{"formula": "atomic H adsorbed on Ru(0001) precovered with 2.9 tmm per nm²", "case": "1.02 nm² cell, tmm: trimethylenemethane", "xc": "RPBE//rev-vdW-DF2", "remark": "the same calculation in rev-vdW-DF2 missed its lab check on clean surfaces", "formation energy (against H2(g)) [eV]": -0.19, "change in adsorption energy from the clean surface (positive if weaker) [eV]": 0.28}
{"formula": "interstitial O in amorphous InGaZnO4 (cooled at 3 K/ps)", "case": "at a site where it rests at charge 0 as a peroxide ion, with O bonded to Zn at 1.97 Å, Ga at 2.11 Å, In at 2.29 Å, and O bonded to Zn at 2.08 Å, Zn at 2.14 Å, Fermi level at the conduction band minimum, against ½O2", "xc": "HSE06 (relaxed in HSE06)", "remark": "a learned potential made the glass; not checked against measurements, and a related check on crystals missed; one site in one model; includes a lasting rearrangement of the glass", "formation energy (charge 0) [eV]": 1.12}
{"formula": "adsorbed SiF3 on Rh(111)", "xc": "optB88-vdW//rev-vdW-DF2", "remark": "the same calculation in rev-vdW-DF2 missed its lab check", "formation energy (against HF(g), SiH4(g) and H2(g)) [eV]": -5.16}
{"formula": "atomic H adsorbed on Mo(321) precovered with 9.0 C per nm²", "case": "1.11 nm² cell", "xc": "r²SCAN+rVV10//rev-vdW-DF2", "remark": "the same calculation in rev-vdW-DF2 missed its lab check on clean surfaces; the surface itself rearranges; the search may have missed a lower arrangement of the layer; may include a further rebuilding of the surface", "formation energy (against H2(g)) [eV]": -0.66, "change in adsorption energy from the clean surface (positive if weaker) [eV]": 0.24}